Al₄As₃P (P4̄3m)
functional: r2SCAN meta-GGA
V/N: 22.2 Å³/atom